formula & case & theory & remark & energy change of the reaction (products minus reactants) [eV] \\
\hline
defect-free O site near the all-amorphous interface of SiO$_2$ on InGaZnO$_4$, atomistic model 2 & 2.9 Å into the amorphous SiO2 from interface 1, total charge +1, reaction: O-H → H on another O, sought towards the channel's middle & HISS & one path at one site in one model; may include a change elsewhere in the stack; not checked against measurements & -2.36 \\
N dangling bond bonded to two Si and one Ga, close to the interface of Si$_3$N$_4$ on polar GaN faces & 1.1 Å into the amorphous Si3N4 from interface 1, the Ga face, (0001), of GaN against Si3N4, total charge 0, reaction: N• + H2 → N-H + H & HISS & one path at one site in one model; the released atom ends up bonded, not free; an end point may not be fully relaxed; the path dips below its end; the products have a lower arrangement; not checked against measurements & -1.06 \\
a Ga dangling bond (backed by three N) near the interface of SiO2 on the polar faces of Al0.25Ga0.75N & 0.6 Å into the Al0.25Ga0.75N from interface 1, the metal face, (0001), of Al0.25Ga0.75N against SiO2, total charge 0, reaction: Ga• + HCl → Ga-Cl + H & r²SCAN+rVV10 & one path at one site in one model; the released atom ends up bonded, not free; an end point may not be fully relaxed; may include a change elsewhere in the stack; the path dips below its start; not checked against measurements & -0.51 \\
N dangling bond (backed by two Si) near the interface of Si$_3$N$_4$ on the polar faces of Al$_{0.25}$Ga$_{0.75}$N & 1.8 Å into the amorphous Si3N4 from interface 2, the N face, (000-1), of Al0.25Ga0.75N against Si3N4, total charge 0, reaction: among the atoms of N• + H2, a step that breaks N-H and N-H and forms N-Si, N-H and Si-H & RPBE & one path at one site in one model; the products have a lower arrangement; not checked against measurements & 1.63 \\
regular indium-oxygen bond near the interface of amorphous HfO$_2$ on amorphous InGaZn$_4$O$_7$ & 0.7 Å into the amorphous InGaZn4O7 from interface 2, total charge 0, reaction: among the atoms of In-O + HF, a step that breaks Ga-F, Zn-O, Zn-O, Zn-O, O-Hf, Hf-O, Hf-O and O-H and forms Zn-F, Zn-O, Zn-O, O-Hf, O-Hf, Hf-O, Hf-O and O-H & r2SCAN & one path at one site in one model; an end point may not be fully relaxed; may include a change elsewhere in the stack; not checked against measurements & 0.16 \\
Si dangling bond back-bonded to two O atoms and one Si atom near the SiO$_2$/Si$_{0.75}$Ge$_{0.25}$(110) interface (Si$_{0.75}$Ge$_{0.25}$ strained to Si) & 1.4 Å into the amorphous SiO2 from interface 1, total charge 0, reaction: Si-H → H in one of that atom's back bonds & r2SCAN & one path at one site in one model; the bonds that change differ from those named; the same calculation in HSE06 missed its lab check & 1.75 \\
a Si dangling bond (backed by two Si and one O) near the interface of Al2O3 on Si(001) & 0.6 Å into the Si from interface 1, the upper (001) face of Si against Al2O3, total charge 0, reaction: Si• + H2O → Si-OH + H & r²SCAN+rVV10 & one path at one site in one model; the released atom ends up bonded, not free; an end point may not be fully relaxed; the path dips below its start; not checked against measurements & -0.49 \\
O dangling bond (backed by one Si) near the interface of SiO2 on Si(001) & 3.8 Å into the amorphous SiO2 from interface 1, total charge 0, reaction: O-H → bare O + H on a nearby anion & HISS & one path at one site in one model; not checked against measurements & 2.48 \\
threefold-coordinated Ge atom with one dangling bond and three Ge neighbours, near the interface between HfO$_2$ and Ge(001) & 0.7 Å into the Ge from interface 2, the lower (001) face of Ge against HfO2, total charge 0, reaction: Ge• + H2 → Ge-H + H & HISS & one path at one site in one model; the released atom ends up bonded, not free; an end point may not be fully relaxed; may include a change elsewhere in the stack; the path dips below its start; not checked against measurements & 0.17 \\
Si$_4$O$_5$N$_2$/Si(001) interface with a nearby oxygen vacancy & 4.7 Å into the amorphous Si4O5N2 from interface 1, total charge 0, reaction: among the atoms of Si-Si + H2, a step that breaks H-H and forms Si-H and Si-H & r²SCAN+rVV10 & one path at one site in one model; may include a change elsewhere in the stack; not checked against measurements & -2.58 \\
N-Ga3 dangling bond near the polar GaN/SiO$_2$ interfaces & 1.0 Å into the GaN from interface 2, the N face, (000-1), of GaN against SiO2, total charge 0, reaction: among the atoms of N-H + H′2, a step that breaks H-H and forms N-H and Si-H & HSE06 & one path at one site in one model; not checked against measurements & 0.01 \\
a C dangling bond (backed by three Si) near the interface of Al2O3 on 4H-SiC(0001) & 0.9 Å into the 4H-SiC from interface 2, the C face, (000-1), of 4H-SiC against Al2O3, total charge +1, reaction: among the atoms of C-H + H in a bond of the channel, a step that breaks C-Si, C-H and Al-H and forms C-H and C-Al & HSE06 & one path at one site in one model; the reactants have a lower arrangement; the products have a lower arrangement; this method missed its lab check & 1.05 \\
regular silicon-silicon bond near the interface of SiO$_2$ on Si$_{0.5}$Ge$_{0.5}$(001) biaxially strained to match silicon & 1.6 Å into the Si0.5Ge0.5 from interface 1, total charge 0, reaction: among the atoms of Si-Si + H2O, a step that breaks Si-Si and O-H and forms Si-O, Si-H and Si-O & r²SCAN+rVV10 & one path at one site in one model; not checked against measurements & 0.27 \\
near-interface oxygen vacancy in a-ZrO$_2$/a-Al$_2$O$_3$ & 0.1 Å into the amorphous Al2O3 from interface 1, total charge 0, reaction: the O vacancy + H2 → 2 H on its cations & HSE06 & one path at one site in one model; the start was held apart, and is no minimum; the H2 is bound to the site; not checked against measurements & -1.33 \\
singly coordinated O bonded to one Hf near the a-HfO$_2$/monolayer WSe$_2$ interface & 1.2 Å into the amorphous HfO2 from interface 1, total charge 0, reaction: O-H + H′2 → O-H′ + HH′ & RPBE & one path at one site in one model; not checked against measurements & 0.00 \\
a regular Ge-Ge bond near the interface of GeO2 on Ge(001) & 1.1 Å into the Ge from interface 1, total charge 0, reaction: among the atoms of Ge-Ge + NH3, a step that breaks Ge-Ge, Ge-Ge, Ge-N and N-H and forms Ge-H, Ge-N and Ge-H & r2SCAN & one path at one site in one model; not checked against measurements & 2.60 \\
a regular Al-O bond near the interface of amorphous Al2O3 on amorphous InGaZn4O7 & 2.9 Å into the amorphous Al2O3 from interface 1, total charge 0, reaction: Al-O + H2O → Al-OH + H-O & HISS & one path at one site in one model; the bonds that change differ from those named; not checked against measurements & 0.31 \\
threefold-coordinated Si atom with one dangling bond and three C neighbours, near the interface between SiO$_2$ and 4H-SiC(1$\bar{1}$00) & 0.3 Å into the 4H-SiC from interface 2, total charge 0, reaction: Si• + H2 → Si-H + H & RPBE & one path at one site in one model; the end was held apart, and is no minimum; the same calculation in HSE06 missed its lab check & 0.92 \\
As(Ga)3 dangling-bond defect near the GaAs(110)/HfO$_2$ interface & 1.2 Å into the GaAs from interface 2, the lower (110) face of GaAs against HfO2, total charge +1, reaction: As-H + H in a bond of the channel → bare As + H2 & HISS & one path at one site in one model; the bonds that change differ from those named; the end was held apart, and is no minimum; the H2 is bound to the site; the products have a lower arrangement; a lower spin state wasn't relaxed; not checked against measurements & 2.26 \\
regular B-N bond near the interface of h-BN on monolayer WSe2 & 1.9 Å into the h-BN from interface 1, total charge 0, reaction: among the atoms of B-N + H2, a step that breaks H-H and forms B-H and N-H & HSE06+D3(BJ) & one path at one site in one model; may include a change elsewhere in the stack; not checked against measurements & 1.30 \\
Si dangling bond backed by two Si and one Ge near the interface of the HfO$_2$/SiO$_2$ stack on Si$_{0.5}$Ge$_{0.5}$(001) strained to Si & 0.6 Å into the Si0.5Ge0.5 from interface 4, the lower (001) face of Si0.5Ge0.5 against SiO2, total charge 0, reaction: Si• + H2 → Si-H + H & HSE06 & one path at one site in one model; the released atom ends up bonded, not free; the products have a lower arrangement; this method missed its lab check & 0.23 \\
Si$_2$N$_2$O/Si(001) & Si dangling bond (backed by three Si, a centre of the Pb family) near the interface, 0.8 Å into the Si from interface 1, total charge +1, reaction: among the atoms of Si-H + H in a bond of the channel, a step that breaks Si-H and forms Si-Si and H-H & r2SCAN & one path at one site in one model; the same calculation in HSE06 missed its lab check & 0.64 \\
V_O near the a-Al$_2$O$_3$/bixbyite-In$_2$O$_3$(001) interface & 0.1 Å into the bixbyite In2O3 from interface 2, total charge 0, reaction: the O vacancy + H2 → 2 H on its cations & HSE06 & one path at one site in one model; may include a change elsewhere in the stack; not checked against measurements & -0.55 \\
Ga dangling bond (two As and one O neighbours) near the interface of Al$_2$O$_3$ on Ga-terminated GaAs(001) & 0.8 Å into the GaAs from interface 1, the upper cation-terminated (001) face of GaAs against Al2O3, total charge 0, reaction: Ga-H + HF → Ga-F + H2 & r2SCAN & one path at one site in one model; the start is hardly a minimum; the products have a lower arrangement; not checked against measurements & -1.37 \\
an As dangling bond (backed by one As, one Ga and one In) near the interface of Al2O3 on As-terminated In0.5Ga0.5As(001) & 1.4 Å into the In0.5Ga0.5As from interface 2, the lower As-terminated (001) face of In0.5Ga0.5As against Al2O3, total charge 0, reaction: As• + H2 → As-H + H & LC-ωPBE & one path at one site in one model; the dangling bond's spin starts on another atom; the released atom ends up bonded, not free; the end is hardly a minimum; not checked against measurements & 0.39 \\
regular Si-O bond near the interface of orthorhombic Hf0.5Zr0.5O2(100) on amorphous SiO2 & 0.6 Å into the amorphous SiO2 from interface 1, total charge 0, reaction: among the atoms of Si-O + HF, a step that breaks Hf-O, Hf-O, Si-O, Si-F and O-H and forms Hf-O, Hf-O, Si-F, Si-O and O-H & RPBE & one path at one site in one model; may include a change elsewhere in the stack; not checked against measurements & 1.69 \\
a regular In-O bond near the interface of amorphous HfO2 on amorphous In3GaZn2O8 & 2.3 Å into the amorphous In3GaZn2O8 from interface 1, total charge 0, reaction: among the atoms of In-O + HF, a step that breaks O-H and forms O-H & r2SCAN & one path at one site in one model; not checked against measurements & 0.40 \\
Si2=N• dangling bond near the Si$_3$N$_4$/Si(001) interface & 1.6 Å into the amorphous Si3N4 from interface 1, total charge 0, reaction: N-H + H′2 → N-H′ + HH′ & RPBE & one path at one site in one model; not checked against measurements & 0.00 \\
a regular Si-O bond near the interface of amorphous La2O3 on amorphous SiO2 & 2.7 Å into the amorphous SiO2 from interface 1, total charge 0, reaction: Si-O + a free H atom → Si• + H-O & LC-ωPBE & one path at one site in one model; an end point may not be fully relaxed; may include a change elsewhere in the stack; the path dips below its end; not checked against measurements & -0.18 \\
an O vacancy near the interface of amorphous Al2O3 on amorphous InGaZnO4 & 1.2 Å into the amorphous Al2O3 from interface 1, total charge +1, reaction: H in the O vacancy → the vacancy + H on a nearby anion & HISS & one path at one site in one model; the reactants have a lower arrangement; the products have a lower arrangement; not checked against measurements & 1.04 \\
N dangling bond (backed by three Ga) near the interface of Al$_{2}$O$_{3}$ on Al$_{0.25}$Ga$_{0.75}$N(0001) & 1.0 Å into the Al0.25Ga0.75N from interface 2, the N face, (000-1), of Al0.25Ga0.75N against Al2O3, total charge 0, reaction: N• + H2 → N-H + H & r²SCAN+rVV10 & one path at one site in one model; the start was held apart, and is no minimum; not checked against measurements & -0.53 \\
a Si dangling bond (backed by two Si and one O) near the interface of HfO2/SiO2 on Si(001) & 0.6 Å into the Si from interface 1, the upper (001) face of Si against SiO2, total charge 0, reaction: Si-H + H2O → Si-OH + H2 & HSE06 & one path at one site in one model; the molecule starts bonded to another atom; the products have a lower arrangement; not checked against measurements & 1.85 \\